Computed values

1. BaAg₄In₄ (space group P4₂/nmc, No. 137): r2SCAN permittivity at 633 nm (ε1) -14, permittivity at 633 nm (ε2) 20